- WMoS2Se2 [P-6m2]: PET-OMAD-S+D3(BJ) (machine-learned potential) G_VRH 51.27 GPa, isotropic Young's modulus in the Voigt–Reuss–Hill (VRH) scheme 126.4 GPa, elastic stiffness constant C11 228.4 GPa, elastic stiffness constant C12 57.98 GPa, elastic stiffness constant C13 25.05 GPa, elastic stiffness constant C33 102.1 GPa
- C8 Si7 Sn1 [#6]: PET-MAD-S 1.6 (machine-learned potential) G_VRH 160.0 GPa, isotropic Young's modulus in the Voigt–Reuss–Hill (VRH) scheme 379.6 GPa, Voigt-Reuss-Hill Poisson ratio ν_VRH 0.186, hardness (Vickers, empirical estimate) 24.16 GPa, longitudinal sound velocity vl (polycrystalline) 10.36 km s⁻¹, polycrystalline shear wave velocity 6.432 km s⁻¹
- tantalum (Ta) [#229]: MACE-MPA-0 (machine-learned potential) G_VRH 34.28 GPa, isotropic Young's modulus in the Voigt–Reuss–Hill (VRH) scheme 97.35 GPa, elastic stiffness constant C11 240.6 GPa, elastic stiffness constant C12 183.9 GPa, elastic stiffness constant C44 38.96 GPa [measured: shear modulus 69.04 GPa (polycrystal, averaged literature data, extrapolated to 0 K with empirical linear temperature law), Young's modulus 190 GPa (bcc, 293 K), C11 267 GPa (single crystal, 300 K), C12 157 GPa (bcc), C44 82.49 GPa (bcc, single crystal, 300 K, adiabatic)]
- Co1 Ir2 Pd1 Si8 [#166]: MACE-MPA-0 (machine-learned potential) G_VRH 31.30 GPa, isotropic Young's modulus in the Voigt–Reuss–Hill (VRH) scheme 88.37 GPa, elastic stiffness constant C11 193.5 GPa, elastic stiffness constant C12 137.1 GPa, elastic stiffness constant C13 153.1 GPa, elastic stiffness constant C33 247.8 GPa
- Fe2 Mn1 Ni5 Pd4 [#99]: PET-OMat-S (machine-learned potential) G_VRH 79.90 GPa, isotropic Young's modulus in the Voigt–Reuss–Hill (VRH) scheme 197.2 GPa, elastic stiffness constant C11 197.8 GPa, elastic stiffness constant C12 80.45 GPa, elastic stiffness constant C13 94.36 GPa, elastic stiffness constant C33 177.2 GPa
- cubic perovskite potassium manganese fluoride: r2SCAN (remark: not the ground state) G_VRH 32.19 GPa, isotropic Young's modulus in the Voigt–Reuss–Hill (VRH) scheme 84.41 GPa, elastic stiffness constant C11 136.9 GPa, elastic stiffness constant C12 43.37 GPa, elastic stiffness constant C44 24.97 GPa, highest spin moment of any atom 4.623 Bohr magnetons [measured: shear modulus 30.96 GPa (perovskite, single crystal, 298 K, Hill average of single-crystal constants, ultrasonic pulse), C11 114.6 GPa (cubic, single crystal, Brillouin scattering), C12 40.5 GPa (perovskite, single crystal, 298 K, Brillouin light scattering), C44 25.6 GPa (perovskite, single crystal, 298 K, Brillouin light scattering), ordered moment 5 μB (perovskite, for Mn)]
- Fe2 Ni3 Pt2 [#139]: MACE-MPA-0 (machine-learned potential) G_VRH 82.15 GPa, isotropic Young's modulus in the Voigt–Reuss–Hill (VRH) scheme 216.1 GPa, elastic stiffness constant C11 347.8 GPa, elastic stiffness constant C12 86.88 GPa, elastic stiffness constant C13 163.5 GPa, elastic stiffness constant C33 236.3 GPa
- Al1 Ga1 Se3 [#155]: PBEsol G_VRH 30.68 GPa, isotropic Young's modulus in the Voigt–Reuss–Hill (VRH) scheme 81.10 GPa, elastic stiffness constant C11 127.0 GPa, elastic stiffness constant C12 62.39 GPa, elastic stiffness constant C13 43.53 GPa, elastic stiffness constant C33 130.2 GPa
- As1 In5 P4 [#160]: GFN1-xTB (tight binding) G_VRH 22.65 GPa, isotropic Young's modulus in the Voigt–Reuss–Hill (VRH) scheme 60.82 GPa, Voigt-Reuss-Hill Poisson ratio ν_VRH 0.343, hardness (Vickers, empirical estimate) 3.420 GPa, longitudinal sound velocity vl (polycrystalline) 4.452 km s⁻¹, polycrystalline shear wave velocity 2.177 km s⁻¹
- vacancy-ordered double perovskite Rb2SnCl6 [Fm-3m]: SevenNet-0 (machine-learned potential) G_VRH 1.36 GPa, isotropic Young's modulus in the Voigt–Reuss–Hill (VRH) scheme 3.83 GPa, elastic stiffness constant C11 10.69 GPa, elastic stiffness constant C12 5.38 GPa, elastic stiffness constant C44 0.84 GPa, Voigt-Reuss-Hill Poisson ratio ν_VRH 0.411
- C1 O4 Si1 [#20]: SevenNet-l3i5+D3(BJ) (machine-learned potential) G_VRH 58.47 GPa, isotropic Young's modulus in the Voigt–Reuss–Hill (VRH) scheme 125.3 GPa, largest normal-mode wavenumber at the simulation cell's Brillouin-zone center 1171 1/cm, Voigt-Reuss-Hill Poisson ratio ν_VRH 0.071, longitudinal sound velocity vl (polycrystalline) 6.755 km s⁻¹, polycrystalline shear wave velocity 4.589 km s⁻¹
- Cd2 S3 Zn1 [#119]: Stillinger-Weber (force field) G_VRH 35.25 GPa, isotropic Young's modulus in the Voigt–Reuss–Hill (VRH) scheme 90.38 GPa, elastic stiffness constant C11 131.2 GPa, elastic stiffness constant C12 34.42 GPa, elastic stiffness constant C13 46.35 GPa, elastic stiffness constant C33 106.1 GPa